Calculations on CaPS3 (R-3) with MS0 yield a mean electron mass of 0.92 electron masses.

Calculations on Rb2KAu3Bi2 (R-3m) with SOGGA yield a mean electron mass of 0.20 electron masses.